NaO (Immm), (010) surface, 9.7 Å film; r2SCAN+rVV10; surface energy γ 0.66 J/m^2
tetragonal NiAg2Cu4 intermetallic (I4mm, tetragonal), (100) surface, 4.1 Å thick; r2SCAN meta-GGA (remark: doubtful: the cells may differ in a second way, such as a distortion that only some of them made, so their differences needn't come from the stated change); surface energy γ 1.60 J/m^2
Li4OBr2 (I4/mmm), (100) surface, 3.9 Å film; PET-OMat-S (machine-learned potential); surface energy γ 0.29 J/m^2
trigonal RhNi2Te6 (rhodium nickel telluride) (P-31m, trigonal), (10-10) surface, 17.5 Å thick; DFT (PBEsol); surface energy γ 0.76 J/m^2
trigonal SrCoSeO6(11-20) slab (P312, trigonal), 7.3 Å thick; r2SCAN meta-GGA; surface energy γ 0.77 J/m^2
tetragonal Ti3Ni2 intermetallic (P4/mmm, tetragonal), (110) surface, 6.3 Å thick; AM05 (remark: doubtful: it includes the strain energy of another functional's geometry); surface energy γ 2.08 J/m^2
orthorhombic Ca2Ni2Zn intermetallic (Immm, orthorhombic), (100) surface, 6.1 Å thick; HSE03 (remark: doubtful: it includes the strain energy of another functional's geometry); surface energy γ 0.94 J/m^2
tetragonal ordered Cd0.2Hg0.8Te(100) slab (I-4m2, tetragonal), 4.6 Å thick; r2SCAN meta-GGA; surface energy γ 0.15 J/m^2